Simulation summary

tetragonal BaYPdNiO5 (P4mm, #99), P = 5 GPa; DFT-LDA; electronic DOS in a window of about ±0.2 eV centered on the Fermi energy: 0.274 states/eV per atom
trigonal AlIn2N2P (P3m1, #156), under +1.12% shear between [11-20] and [1-100]; TM; electronic DOS in a window of about ±0.2 eV centered on the Fermi energy: 0.106 states/eV per atom
hexagonal SrAgIn (P-62m, #189); HSE12s; electronic DOS in a window of about ±0.2 eV centered on the Fermi energy: 0.533 states/eV per atom
tetragonal Cs2RbTaOF5 (I4mm, #107); DFT (PBEsol) (remark: doubtful: a missing or small moment may come from starting with too little spin, or none); electronic DOS in a window of about ±0.2 eV centered on the Fermi energy: 0.562 states/eV per atom
cubic Au2CuSn (Fm-3m, #225), P = 6 GPa; WC; electronic DOS in a window of about ±0.2 eV centered on the Fermi energy: 0.263 states/eV per atom; average vF: 9.444 10⁵ m/s
diyttrium carbide electride (R-3m, #166); WC; electronic DOS in a window of about ±0.2 eV centered on the Fermi energy: 0.938 states/eV per atom; average vF: 2.155 10⁵ m/s
hexagonal Co7Ag (P-6m2, #187), uniaxial ε_[11-20] = +2.4%, ε⊥ = 0; DFT (PBEsol); electronic DOS in a window of about ±0.2 eV centered on the Fermi energy: 0.751 states/eV per atom; spin polarization near EF: -59.32 %; largest on-site spin moment: 1.670 Bohr magnetons; uniaxial stress (tension positive): 6.867 GPa
orthorhombic Cu5Hg (Cmmm, #65); DFT-LDA; electronic DOS in a window of about ±0.2 eV centered on the Fermi energy: 0.284 states/eV per atom
tetragonal V2Al (I4/mcm, #140); HSEsol; electronic DOS in a window of about ±0.2 eV centered on the Fermi energy: 0.334 states/eV per atom; spin polarization near EF: 14.71 %; largest on-site spin moment: 0.491 Bohr magnetons
tetragonal Sr2CuPd3P4 (P-4m2, #115), under biaxial strain of +3% in the (001) plane, other dimensions fixed; vdW-DF-C09 (remark: doubtful); electronic DOS in a window of about ±0.2 eV centered on the Fermi energy: 0.406 states/eV per atom
hexagonal Co2Al (P63/mmc, #194); PBEsol+SOC; electronic DOS in a window of about ±0.2 eV centered on the Fermi energy: 1.719 states/eV per atom; largest on-site spin moment: 1.261 Bohr magnetons; maximum absolute m_orb over all atomic sites: 0.108 Bohr magnetons
cubic Rb3CrTe4 (I-43m, #217), -0.5% isotropic strain within the (001) plane; DFT (PBEsol); electronic DOS in a window of about ±0.2 eV centered on the Fermi energy: 0.519 states/eV per atom; spin polarization near EF: 99.80 %; largest on-site spin moment: 1.409 Bohr magnetons; strain energy per atom: 0.184 meV atom⁻¹; average in-plane stress (σxx + σyy)/2 (tensile > 0): -0.146 GPa
hexagonal iron selenide (FeSe) (P63/mmc, #194); r2SCAN meta-GGA (remark: not the ground state; doubtful: it relaxed to a cell whose proportions differ from the given one's by over 8%); electronic DOS in a window of about ±0.2 eV centered on the Fermi energy: 0.949 states/eV per atom; average vF: 2.126 10⁵ m/s; spin polarization near EF: -48.19 %; largest on-site spin moment: 3.277 Bohr magnetons
tetragonal YHfGe (P4/nmm, #129), lattice fixed to that of YTiGe; r²SCAN+SOC; electronic DOS in a window of about ±0.2 eV centered on the Fermi energy: 0.697 states/eV per atom
SbS (P63mc); r²SCAN+D3(BJ) (remark: doubtful); electronic DOS in a window of about ±0.2 eV centered on the Fermi energy: 0.703 states/eV per atom; average vF: 5.139 10⁵ m/s
hexagonal Sc2PtPdGa2 (P-6m2, #187); OFR2; electronic DOS in a window of about ±0.2 eV centered on the Fermi energy: 0.416 states/eV per atom
NbMoCu3Al3 (Pmm2), +1.2% uniaxial strain along [001]; DFT (PBEsol); electronic DOS in a window of about ±0.2 eV centered on the Fermi energy: 0.572 states/eV per atom
tetragonal BaNiPdP4 (I-4m2, #119), uniaxial ε_[100] = -1.5%, ε⊥ = 0; r2SCAN meta-GGA; electronic DOS in a window of about ±0.2 eV centered on the Fermi energy: 0.337 states/eV per atom; strain energy per atom: 1.316 meV atom⁻¹; uniaxial stress (tension positive): -1.563 GPa
tetragonal MnFe5Ga4 (P4/mmm, #123); DFT (PBEsol); electronic DOS in a window of about ±0.2 eV centered on the Fermi energy: 1.160 states/eV per atom; spin polarization near EF: -21.30 %; largest on-site spin moment: 2.002 Bohr magnetons
ScIn2Te4 (R-3m); optB88-vdW; electronic DOS in a window of about ±0.2 eV centered on the Fermi energy: 0.499 states/eV per atom
trigonal Ag4CuIn3 (P3m1, #156), +0.8% isotropic strain within the (11-20) plane; DFT (PBEsol); electronic DOS in a window of about ±0.2 eV centered on the Fermi energy: 0.275 states/eV per atom; strain energy per atom: 0.880 meV atom⁻¹; average in-plane stress (σxx + σyy)/2 (tensile > 0): 1.020 GPa
tetragonal TaSbRh6 (P4/mmm, #123); r²SCAN+D3(BJ)-ATM+SOC; electronic DOS in a window of about ±0.2 eV centered on the Fermi energy: 0.566 states/eV per atom
cubic Pd2MnGa (Fm-3m, #225); TPSS; electronic DOS in a window of about ±0.2 eV centered on the Fermi energy: 0.481 states/eV per atom; average vF: 6.525 10⁵ m/s; spin polarization near EF: -20.47 %; largest on-site spin moment: 3.855 Bohr magnetons
A15 Cr3Ir, -1.5% isotropic strain within the (001) plane; DFT (PBEsol); electronic DOS in a window of about ±0.2 eV centered on the Fermi energy: 1.437 states/eV per atom; strain energy per atom: 10.56 meV atom⁻¹; average in-plane stress (σxx + σyy)/2 (tensile > 0): -8.857 GPa